Computed values

cubic YP (100) on top of rhombohedral CaCN$_2$ (01$\bar{1}$2) by r2SCAN+rVV10 (remark: this method failed a lab check: work of separation) -> ideal work of separation (W$_{sep}$) 0.653 J/m^2
tetragonal MoO$_2$ (001) on top of cubic FeNi$_3$ (100) by r2SCAN+rVV10 -> ideal work of separation (W$_{sep}$) 2.84 J/m^2, d$_{min}$ (film–substrate) 1.88 Å, contact potential across the interface -0.493 eV
Pm-3m SrTiO3(100) on Pmc21 AlInN2(100) [wurtzite (11-20)] by r2SCAN+rVV10 -> ideal work of separation (W$_{sep}$) 2.90 J/m^2, d$_{min}$ (film–substrate) 1.97 Å, interfacial dipole 0.338 eV
cubic Na$_2$Se (111) on top of cubic ZnSe (111)A, fit 3 by r2SCAN+rVV10 -> ideal work of separation (W$_{sep}$) 0.510 J/m^2, d$_{min}$ (film–substrate) 2.65 Å, interfacial dipole -2.00 eV
R-3m RbLuS2(10-11) on P63/mmc MoTe2(0001), fit 2 by r2SCAN+rVV10 -> ideal work of separation (W$_{sep}$) 0.215 J/m^2, d$_{min}$ (film–substrate) 3.47 Å, interfacial dipole -0.936 eV
bilayer HgPSe$_3$ by r2SCAN+rVV10 (remark: this method failed a lab check: work of separation) -> work of adhesion (W$_{ad}$) 0.277 J/m^2
tetragonal Ta$_2$B (211) on top of cubic LiGa (100) by r2SCAN+rVV10 -> ideal work of separation (W$_{sep}$) 2.89 J/m^2, d$_{min}$ (film–substrate) 2.18 Å, contact potential across the interface 0.797 eV
rhombohedral KTbS$_2$ (0001) on top of cubic Mg$_2$Sn (111) by r2SCAN+rVV10 -> ideal work of separation (W$_{sep}$) 0.455 J/m^2, d$_{min}$ (film–substrate) 2.43 Å, interfacial dipole -2.58 eV
Fm-3m Al(110) on Pnma BaCl2(001) by r2SCAN+rVV10 (remark: this method failed a lab check: work of separation) -> ideal work of separation (W$_{sep}$) 0.375 J/m^2
Cmcm CrB(111) on R-3m KPrTe2(0001) by r2SCAN+rVV10 (remark: this method failed a lab check: work of separation) -> ideal work of separation (W$_{sep}$) 0.404 J/m^2
tetragonal InGaP$_2$ (100) [zincblende (110)] on top of orthorhombic BaTiO$_3$ (100), fit 4 by r2SCAN+rVV10 -> ideal work of separation (W$_{sep}$) 0.711 J/m^2, d$_{min}$ (film–substrate) 2.20 Å, interfacial dipole 0.634 eV
cubic NiAl (110) on top of cubic Rb$_2$Se (110) by r2SCAN+rVV10 (remark: this method failed a lab check: work of separation) -> ideal work of separation (W$_{sep}$) 0.704 J/m^2
orthorhombic Y$_3$Ge$_4$ (001) on top of orthorhombic AlInN$_2$ (010) [wurtzite (10-10)] by r2SCAN+rVV10 (remark: this method failed a lab check: work of separation) -> ideal work of separation (W$_{sep}$) 2.31 J/m^2
rhombohedral BiI$_3$ (0001) on top of rhombohedral RbHoSe$_2$ (0001) by r2SCAN+rVV10 -> ideal work of separation (W$_{sep}$) 0.231 J/m^2, d$_{min}$ (film–substrate) 3.78 Å, interfacial dipole 2.03 eV
cubic AlP (110) on top of cubic PbTe (110) by r2SCAN+rVV10 -> ideal work of separation (W$_{sep}$) 0.583 J/m^2, d$_{min}$ (film–substrate) 2.70 Å, interfacial dipole 0.927 eV
hexagonal Cr$_2$AlC (0001) on top of hexagonal Pm (0001) by r2SCAN+rVV10 -> ideal work of separation (W$_{sep}$) 3.29 J/m^2, d$_{min}$ (film–substrate) 2.67 Å, contact potential across the interface 1.39 eV